Within Boltzmann equation in r²SCAN+rVV10, Cu2CdSnTe2Se2 (C2) is found to have a fractional contribution of intermode tunnelling to κ_ph at room temperature from the phonon Boltzmann equation in r2SCAN of 2.25 %, a r2SCAN Boltzmann-transport lattice thermal conductivity anisotropy (highest/lowest direction) at room temperature of 1.21, a minimum over directions of the lattice thermal conductivity κ_l at room temperature from r2SCAN Boltzmann transport of 3.46 W/(m·K), a ⟨Γ/ω⟩ (phonon BTE, r2SCAN, 300 K) of 2.69 % and an isotropically averaged lattice contribution to the thermal conductivity at room temperature (vdW-corrected r2SCAN) of 3.92 W/(m·K).

N2 S1 Th2 (P3̄m1, no. 164) was studied in Boltzmann equation in r²SCAN+rVV10, where its fractional contribution of intermode tunnelling to κ_ph at room temperature from the phonon Boltzmann equation in r2SCAN equals 0.29 %, its r2SCAN Boltzmann-transport lattice thermal conductivity anisotropy (highest/lowest direction) at room temperature equals 1.85, its minimum over directions of the lattice thermal conductivity κ_l at room temperature from r2SCAN Boltzmann transport equals 12.60 W/(m·K), its ⟨Γ/ω⟩ (phonon BTE, r2SCAN, 300 K) equals 0.68 % and its average κ_L at room temperature (BTE, r2SCAN) equals 19.74 W/(m·K).

Within Boltzmann equation in r²SCAN, Ag1 Cu1 Ge1 Hg1 Te4 (I4̄, no. 82) is found to have a fractional contribution of intermode tunnelling to κ_ph at room temperature from the phonon Boltzmann equation in r2SCAN of 5.00 % and a mean fractional phonon linewidth ⟨Γ/ω⟩ at room temperature from r²SCAN of 4.2 %.

Hg2 Mg1 Se3 (Imm2, no. 44) was studied in Boltzmann equation in r²SCAN, where its fractional contribution of intermode tunnelling to κ_ph at room temperature from the phonon Boltzmann equation in r2SCAN equals 14.62 %, its r2SCAN Boltzmann-transport lattice thermal conductivity anisotropy (highest/lowest direction) at room temperature equals 2.09, its minimum over directions of the lattice thermal conductivity κ_l at room temperature from r2SCAN Boltzmann transport equals 0.47 W/(m·K), its ⟨Γ/ω⟩ (phonon BTE, r2SCAN, 300 K) equals 7.72 %, its average κ_L at room temperature (BTE, r2SCAN) equals 0.71 W/(m·K) and its mean phonon thermal conductivity κ_ph at room temperature and 20 nm grain size calculated with the r2SCAN functional equals 0.414 W/(m·K).

Tl2Cu2HfS4 (C2/m) was studied in Boltzmann equation in r²SCAN, where its fractional contribution of intermode tunnelling to κ_ph at room temperature from the phonon Boltzmann equation in r2SCAN equals 20.68 %, its r2SCAN Boltzmann-transport lattice thermal conductivity anisotropy (highest/lowest direction) at room temperature equals 3.04, its minimum over directions of the lattice thermal conductivity κ_l at room temperature from r2SCAN Boltzmann transport equals 0.41 W/(m·K), its ⟨Γ/ω⟩ (phonon BTE, r2SCAN, 300 K) equals 5.79 % and its average κ_L at room temperature (BTE, r2SCAN) equals 0.83 W/(m·K).

Within Boltzmann equation in r²SCAN, Ba2ZnWO6 (Fm-3m) is found to have a fractional contribution of intermode tunnelling to κ_ph at room temperature from the phonon Boltzmann equation in r2SCAN of 7.00 %, a r2SCAN Boltzmann-transport lattice thermal conductivity anisotropy (highest/lowest direction) at room temperature of 1.00, a minimum over directions of the lattice thermal conductivity κ_l at room temperature from r2SCAN Boltzmann transport of 4.54 W/(m·K), a ⟨Γ/ω⟩ (phonon BTE, r2SCAN, 300 K) of 2.20 % and a r2SCAN direction-averaged lattice thermal conductivity κ_L at room temperature of 4.54 W/(m·K).

Ba2 Hf7 O16 (R3̄, no. 148) was studied in Boltzmann equation in r²SCAN, where its fractional contribution of intermode tunnelling to κ_ph at room temperature from the phonon Boltzmann equation in r2SCAN equals 14.21 %, its r2SCAN Boltzmann-transport lattice thermal conductivity anisotropy (highest/lowest direction) at room temperature equals 1.54, its minimum over directions of the lattice thermal conductivity κ_l at room temperature from r2SCAN Boltzmann transport equals 3.90 W/(m·K), its ⟨Γ/ω⟩ (phonon BTE, r2SCAN, 300 K) equals 2.67 %, its average κ_L at room temperature (BTE, r2SCAN) equals 4.61 W/(m·K) and its mean phonon thermal conductivity κ_ph at room temperature and 20 nm grain size calculated with the r2SCAN functional equals 2.27 W/(m·K).

Mg2 N8 Si5 (Cc, no. 9) was studied in Boltzmann equation in r²SCAN, where its fractional contribution of intermode tunnelling to κ_ph at room temperature from the phonon Boltzmann equation in r2SCAN equals 8.65 %, its r2SCAN Boltzmann-transport lattice thermal conductivity anisotropy (highest/lowest direction) at room temperature equals 1.72, its minimum over directions of the lattice thermal conductivity κ_l at room temperature from r2SCAN Boltzmann transport equals 6.82 W/(m·K), its ⟨Γ/ω⟩ (phonon BTE, r2SCAN, 300 K) equals 1.48 %, its average κ_L at room temperature (BTE, r2SCAN) equals 9.07 W/(m·K) and its mean phonon thermal conductivity κ_ph at room temperature and 20 nm grain size calculated with the r2SCAN functional equals 3.13 W/(m·K).

Within Boltzmann equation in r²SCAN+rVV10, Ga1 Pr1 Te2 (P2₁/m, no. 11) is found to have a fractional contribution of intermode tunnelling to κ_ph at room temperature from the phonon Boltzmann equation in r2SCAN of 14.57 %, a r2SCAN Boltzmann-transport lattice thermal conductivity anisotropy (highest/lowest direction) at room temperature of 1.17, a minimum over directions of the lattice thermal conductivity κ_l at room temperature from r2SCAN Boltzmann transport of 1.04 W/(m·K), a ⟨Γ/ω⟩ (phonon BTE, r2SCAN, 300 K) of 7.17 % and an isotropically averaged lattice contribution to the thermal conductivity at room temperature (vdW-corrected r2SCAN) of 1.14 W/(m·K).

Within Boltzmann equation in r²SCAN+rVV10, ordered Sn₀.₂Ge₀.₈Te₀.₈Se₀.₂ (R3m, no. 160) is found to have a fractional contribution of intermode tunnelling to κ_ph at room temperature from the phonon Boltzmann equation in r2SCAN of 10.00 %, a r2SCAN Boltzmann-transport lattice thermal conductivity anisotropy (highest/lowest direction) at room temperature of 1.95, a minimum over directions of the lattice thermal conductivity κ_l at room temperature from r2SCAN Boltzmann transport of 1.51 W/(m·K), a ⟨Γ/ω⟩ (phonon BTE, r2SCAN, 300 K) of 1.80 % and an average κ_L at room temperature (BTE, r2SCAN) of 2.47 W/(m·K).

In4 Te3 (Pnnm, no. 58) was studied in Boltzmann equation in r²SCAN+rVV10, where its fractional contribution of intermode tunnelling to κ_ph at room temperature from the phonon Boltzmann equation in r2SCAN equals 17.31 %, its r2SCAN Boltzmann-transport lattice thermal conductivity anisotropy (highest/lowest direction) at room temperature equals 1.84, its minimum over directions of the lattice thermal conductivity κ_l at room temperature from r2SCAN Boltzmann transport equals 0.49 W/(m·K), its ⟨Γ/ω⟩ (phonon BTE, r2SCAN, 300 K) equals 3.64 % and its average κ_L at room temperature (BTE, r2SCAN) equals 0.67 W/(m·K).

Al1 Cr3 Mn2 Se8 (R3̄m, no. 166) was studied in Boltzmann equation in r²SCAN, where its fractional contribution of intermode tunnelling to κ_ph at room temperature from the phonon Boltzmann equation in r2SCAN equals 1.82 % and its mean fractional phonon linewidth ⟨Γ/ω⟩ at room temperature from r²SCAN equals 0.7 %.